Pt5Cu [P-62m] by PBEsol => stiffness matrix element C33 374.3 GPa, stiffness matrix element C44 44.63 GPa, ν_VRH 0.383, speed of sound (longitudinal, polycrystalline) 4.223 km/s, v_t (polycrystal) 1.840 km/s, elastic-constant Debye temperature T_D 253.1 K
Fr2TiH6 [P-3m1], on the lattice of Fr2HfH6 by r2SCAN => stiffness matrix element C33 12.63 GPa, stiffness matrix element C44 6.25 GPa, ν_VRH 0.235, speed of sound (longitudinal, polycrystalline) 2.050 km/s, v_t (polycrystal) 1.207 km/s, elastic-constant Debye temperature T_D 144.7 K
ordered IrGa0.2Al0.8 [P4/mmm], cell parameters taken from Co5GaAl4 by PBEsol => stiffness matrix element C33 733.3 GPa, stiffness matrix element C44 244.8 GPa, ν_VRH 0.324, speed of sound (longitudinal, polycrystalline) 6.864 km/s, v_t (polycrystal) 3.502 km/s, elastic-constant Debye temperature T_D 520.8 K
SrMgAg5 [I-4m2] by PBEsol => stiffness matrix element C33 129.0 GPa, stiffness matrix element C44 21.93 GPa, ν_VRH 0.340, speed of sound (longitudinal, polycrystalline) 3.698 km/s, v_t (polycrystal) 1.820 km/s, elastic-constant Debye temperature T_D 224.2 K
Pd5Cu2Sb [I4/mmm] by PBEsol => stiffness matrix element C33 209.0 GPa, stiffness matrix element C44 83.58 GPa, ν_VRH 0.366, speed of sound (longitudinal, polycrystalline) 4.746 km/s, v_t (polycrystal) 2.179 km/s, elastic-constant Debye temperature T_D 300.7 K
calcium selenide [P6_3/mmc] by r2SCAN => stiffness matrix element C33 120.3 GPa, stiffness matrix element C44 33.72 GPa, ν_VRH 0.232, speed of sound (longitudinal, polycrystalline) 5.093 km/s, v_t (polycrystal) 3.010 km/s, elastic-constant Debye temperature T_D 332.7 K
YSc2In2N5 [I4/mmm] by PBEsol => stiffness matrix element C33 321.9 GPa, stiffness matrix element C44 122.5 GPa, ν_VRH 0.232, speed of sound (longitudinal, polycrystalline) 7.330 km/s, v_t (polycrystal) 4.328 km/s, elastic-constant Debye temperature T_D 615.9 K
Ba2TaGeO6 [P4/mmm] by HSE06 => stiffness matrix element C33 131.1 GPa, stiffness matrix element C44 93.26 GPa, ν_VRH 0.203, speed of sound (longitudinal, polycrystalline) 5.602 km/s, v_t (polycrystal) 3.421 km/s, elastic-constant Debye temperature T_D 471.4 K
TiGeO4 [I-4] by r2SCAN => stiffness matrix element C33 42.96 GPa, stiffness matrix element C44 4.09 GPa, ν_VRH 0.144, speed of sound (longitudinal, polycrystalline) 3.097 km/s, v_t (polycrystal) 1.998 km/s, elastic-constant Debye temperature T_D 238.5 K
Sr4Al5La [P4/mmm] by PBEsol => stiffness matrix element C33 48.63 GPa, stiffness matrix element C44 40.30 GPa, ν_VRH 0.235, speed of sound (longitudinal, polycrystalline) 4.301 km/s, v_t (polycrystal) 2.530 km/s, elastic-constant Debye temperature T_D 272.4 K
LiAgAl2Se4 [I-4] by PBEsol => stiffness matrix element C33 60.98 GPa, stiffness matrix element C44 24.83 GPa, ν_VRH 0.337, speed of sound (longitudinal, polycrystalline) 4.112 km/s, v_t (polycrystal) 2.041 km/s, elastic-constant Debye temperature T_D 238.3 K
ordered Sr0.8Ca0.2O [I4/m] by PBEsol+D3 => stiffness matrix element C33 224.0 GPa, stiffness matrix element C44 60.66 GPa, ν_VRH 0.231, speed of sound (longitudinal, polycrystalline) 6.399 km/s, v_t (polycrystal) 3.786 km/s, elastic-constant Debye temperature T_D 496.6 K
BaAgAl3 [I4mm] by r2SCAN => stiffness matrix element C33 82.83 GPa, stiffness matrix element C44 46.02 GPa, ν_VRH 0.243, speed of sound (longitudinal, polycrystalline) 4.740 km/s, v_t (polycrystal) 2.761 km/s, elastic-constant Debye temperature T_D 318.3 K
TiPt2S3Se3 [P3m1] by r2SCAN+D3(BJ) => stiffness matrix element C33 29.91 GPa, stiffness matrix element C44 19.16 GPa, ν_VRH 0.224
RbTlZn2P2 [P-3m1] by PBEsol => stiffness matrix element C33 55.24 GPa, stiffness matrix element C44 19.01 GPa, ν_VRH 0.243, speed of sound (longitudinal, polycrystalline) 3.815 km/s, v_t (polycrystal) 2.222 km/s, elastic-constant Debye temperature T_D 254.2 K
V2RuNi3 [P4/mmm] by r2SCAN => stiffness matrix element C33 355.9 GPa, stiffness matrix element C44 147.1 GPa, ν_VRH 0.310, speed of sound (longitudinal, polycrystalline) 6.548 km/s, v_t (polycrystal) 3.437 km/s, elastic-constant Debye temperature T_D 503.0 K